Formula  Space group  Method  Result
TaPd6Al  P4/mmm, No. 123  EAM (force field)  G_Hill 21.48 GPa; Young's modulus (Voigt–Reuss–Hill average) 61.51 GPa; single-crystal elastic constant C11 158.3 GPa; single-crystal elastic constant C12 156.9 GPa; single-crystal elastic constant C13 139.8 GPa; single-crystal elastic constant C33 163.1 GPa
Heusler MgNi2In  Fm-3m, No. 225  PBEsol  density of electronic states g(E) within roughly 0.2 eV on either side of the Fermi level 0.589 states/eV per atom; Fermi-surface average of vF 5.774 10⁵ m/s; orientationally averaged unscreened plasma frequency 6.633 eV; ρ × λ (directional average) 7.469 10⁻¹⁶ Ω m²
Mg4AuCu  I422  BLYP  volume 20.1 Å^3/atom
ScTiW4  F-43m, No. 216  LDA  density of electronic states g(E) within roughly 0.2 eV on either side of the Fermi level 0.678 states/eV per atom